{"formula": "cubic PbSnHfTiO6", "sg": "F-43m, No. 216", "case": "at 3 GPa", "xc": "HSE03", "remark": "doubtful: the step to a band edge, which was taken from another method's bands, may not hold here", "calculated band gap [eV]": 3.22}
{"formula": "orthorhombic Sn2GeSiO8", "sg": "Pmmm, No. 47", "case": "-1.6% uniaxial strain along [100]", "xc": "MACE-MPA-0 (machine-learned potential)", "energy relative to the unstrained cell [meV/atom]": 2.663, "uniaxial stress, positive in tension [GPa]": -4.972}
{"formula": "tetragonal La3Mn3Al2C2", "sg": "P-4m2, No. 115", "case": "at 12 GPa", "xc": "DFT-PBEsol", "calculated band gap [eV]": 0.00}
{"formula": "triclinic ordered BeI1.25Br0.75", "sg": "P1, No. 1", "xc": "r²SCAN+D3(BJ)", "electron effective mass [electron masses]": 0.87}
{"formula": "YbNi2SiGe", "sg": "I4mm", "xc": "PET-OMat-S (machine-learned potential)", "remark": "without LO-TO splitting", "highest zone-center phonon [cm⁻¹]": 370}
{"formula": "Ge2MoCrTe6", "case": "two-dimensional crystal, +2% uniaxial strain in its plane, at right angles to a shortest lattice vector, other dimensions held", "xc": "DFT-PBE", "electron affinity [eV]": 4.79}
{"formula": "monoclinic Hf2ZrSe3Te3", "sg": "Cm, No. 8", "case": "+2% uniaxial strain along [010]", "xc": "vdW-DF2", "density of states within about 0.2 eV of the Fermi level [states/eV per atom]": 0.151}
{"formula": "spinel CdGa2O4", "case": "+1% biaxial strain in the (001) plane", "xc": "DFT-r2SCAN", "volume [Å³ per atom]": 11.5}